BaZrO3 [I4/mcm], La on Ba's site by r2SCAN with HSE06 band edges (remark: further charges may be stable) => no. of unpaired electrons for defect charge +1 0.00, no. of unpaired electrons for defect charge 0 1
MgNi4O8 [R-3m], (10-11) surface, ending in 2 O over 2 Ni, from the bulk band edges by r2SCAN+U => electron affinity (EA) 6.96 eV
Pd3K2S4 [Fddd], (001) slab, terminated by K over 2 S, from the bulk band edges by r2SCAN => electron affinity (EA) 2.62 eV
BiY3O7 [P-1], yttrium-site zirconium, chemical potentials from equilibrium with the compound's decomposition products, position 2i, (x, y, z) = (0.46, 0.99, 0.25) by r2SCAN with HSE06 band edges => energy of defect formation with the Fermi level at the gap centre -0.04 eV
CaAl2O4 [P21/c], interstitial Ca, in the growth that favours it most by r2SCAN with HSE06 band edges (remark: further charges may be stable) => formation energy E_f of the defect with charge +2 for a Fermi level at the top of the valence band -7.65 eV
CaNiC2O6 [R-3], (10-14) slab, terminated by O over O and C, from the bulk band edges by HSE06 => electron affinity (EA) 2.18 eV
titanous chloride [C2/c], (001) slab, terminated by 3 Cl over 2 Ti, pattern: 2 of 2 that end so by r2SCAN+U+rVV10 => on-site magnetic moment μ of the outermost Ti atoms 0.82 μ_B
CaBi2O4 [C2/m], interstitial Bi by HSE06 (remark: further charges may be stable) => transition level ε(3+/−) measured from the VBM 2.57 eV, transition level ε(3+/−) measured down from the CBM 0.35 eV, transition level ε(−/2−) measured from the VBM 2.71 eV, transition level ε(−/2−) measured down from the CBM 0.20 eV, transition level ε(2−/3−) measured from the VBM 2.81 eV, transition level ε(2−/3−) measured down from the CBM 0.10 eV